Task: estimate the DFT-LDA result for the (1 1 0) face of In4 Pd1 Y5 (No. 123) (thickness t = 5.0 Å).
Answer: density of states within about 0.2 eV of the Fermi level 0.968 states/eV per atom

Task: estimate the rVV10 result for a free-standing 2D crystal of Mo2 S6 Ti1 (No. 8) (2 layers thick).
Answer: density of states within about 0.2 eV of the Fermi level 0.366 states/eV per atom

Task: estimate the DFT (PBEsol) result for the (112̄0) face of Au1 Bi1 Sn2 (No. 166) (thickness t = 4.2 Å) (remark: doubtful).
Answer: density of states within about 0.2 eV of the Fermi level 0.409 states/eV per atom

Task: estimate the WC result for the (1 1 0) face of Au1 Pt3 Zn4 (No. 123) (thickness t = 8.1 Å).
Answer: density of states within about 0.2 eV of the Fermi level 0.370 states/eV per atom